Q: What does HSE06 give for the (1 0 0) CoRh surface (I4₁/amd) (thickness t = 5.4 Å) (remark: doubtful)?
A: The work function φ is 4.41 eV.

Q: What does LDA give for the (1 0 0) VSiSb surface (P4/nmm) (thickness t = 3.5 Å) (remark: doubtful: the run may have ended in a false, metastable or unconverged electronic or spin state)?
A: The work function φ is 4.59 eV.